DFT results

MACE-MPA-0 (machine-learned potential) gives Y substituting for La in LaMn2Li3 (P6/mmm) (1 in 6) a substitution energy of 0.02 eV.
PBE gives Pb-site In in Ca$_{2}$Au$_{2}$Pb (P4/mbm, no. 127) (1 of 6 replaced) (remark: doubtful: it includes the strain energy of another functional's geometry) a substitution energy of -0.11 eV.
LDA predicts that Ge-site B (6-fold site) in ordered Ge$_{1.5}$Si$_{1.5}$N$_{4}$ (Imm2, no. 44) (1 of 6 replaced) (remark: doubtful: it includes the strain energy of another functional's geometry) has a substitution energy of 1.37 eV.
PBE predicts that Ge substituting for Si (9-fold site) in Pt2Si (P31m) (1 in 9) (remark: doubtful: it includes the strain energy of another functional's geometry) has a substitution energy of 1.16 eV.
SevenNet-0 (machine-learned potential) gives O-site P (site 1 of 2) in HfZrSi$_{2}$O$_{8}$ (I$\bar{4}$, no. 82) (1 of 16 replaced) a substitution energy of 7.78 eV.
SevenNet-l3i5 (machine-learned potential) gives Te-site Sb in SnGeSeTe (R3m, no. 160) (1 of 7 replaced) a substitution energy of 0.66 eV.
r2SCAN gives Mg-site Ag in Mg$_{2}$Si (Fm$\bar{3}$m, no. 225) (1 of 32 replaced) (remark: doubtful) a substitution energy of 0.83 eV.
PBEsol predicts that Hf substituting for Nb (site 2 of 2) in TaNb3C4 (P-6m2) (1 in 12) (remark: doubtful) has a substitution energy of -0.50 eV.
r2SCAN gives Ba-site Ca in Ba$_{2}$ZrRuO$_{6}$ (P4/mmm, no. 123) (1 of 8 replaced) a substitution energy of 0.70 eV.
PBEsol predicts that Si-site Ni (site 4 of 4) in ordered Zr$_{0.5}$Ti$_{0.5}$Si$_{2}$ (Amm2, no. 38) (1 of 20 replaced) has a substitution energy of -0.09 eV.
PBE predicts that Pb substituting for Ag in AgGaTe2 (I-42d) (1 in 8) (remark: doubtful: it includes the strain energy of another functional's geometry) has a substitution energy of 0.99 eV.
SevenNet-l3i5 (machine-learned potential) gives O-site Cl (next to 2 Ge and 1 Sn) in ordered Ge$_{0.5}$Sn$_{0.5}$O$_{2}$ (Cmmm, no. 65) (1 of 16 replaced) a substitution energy of 2.78 eV.
PBEsol gives Te substituting for Br in KBr (Pm-3m) (1 in 16) a substitution energy of 3.36 eV.
PET-OMat-S+D3(BJ) (machine-learned potential) predicts that B-site Ge in InBP$_{2}$ (P$\bar{4}$m2, no. 115) (1 of 8 replaced) has a substitution energy of -0.26 eV.
PBEsol predicts that V substituting for Nb in NbMoS4 (P-6m2) (1 in 4) (remark: doubtful: it includes the strain energy of another functional's geometry) has a substitution energy of 0.53 eV.
PBE gives Sb-site In in pyrite-type PtSb$_{2}$ (1 of 16 replaced) a substitution energy of 0.65 eV.
MS2 predicts that Si-site Ga in SiC (R3m, no. 160) (-1% (111) epitaxial strain, dopant fraction 1/16) (remark: doubtful: it includes the strain energy of another functional's geometry) has a substitution energy of 2.87 eV.
LDA predicts that Ga-site Zn in Ti$_{2}$Ga (P6$_{3}$/mmc, no. 194) (1 of 12 replaced) (remark: doubtful: it includes the strain energy of another functional's geometry) has a substitution energy of 1.01 eV.
MACE-MPA-0 (machine-learned potential) predicts that Al-site Ga (next to 4 Ag and 8 Al) in AgAl$_{3}$ (Cmmm, no. 65) (1 of 24 replaced) has a substitution energy of 0.01 eV.
SevenNet-l3i5+D3(BJ) (machine-learned potential) predicts that Sn-site Ga in 1T-SnSe$_{2}$ (1 of 9 replaced) has a substitution energy of 0.32 eV.
r2SCAN gives K substituting for Cs in rock-salt CsCl (Fm-3m) (1 in 16) a substitution energy of 0.18 eV.
MACE-MPA-0 (machine-learned potential) predicts that Hf substituting for Re in TaRe2 (I4/mmm) (1 in 18) has a substitution energy of -1.00 eV.
PBEsol predicts that Sn-site Ga (site 2 of 3) in ordered Sn$_{0.3}$Si$_{0.7}$ (R3m, no. 160) (1 of 12 replaced) (remark: doubtful) has a substitution energy of -0.20 eV.
rev-vdW-DF2 gives S-site Se (site 3 of 6) in Cd$_{2}$HgS$_{3}$ (P3m1, no. 156) (1 of 18 replaced) (remark: doubtful: it includes the strain energy of another functional's geometry) a substitution energy of 0.30 eV.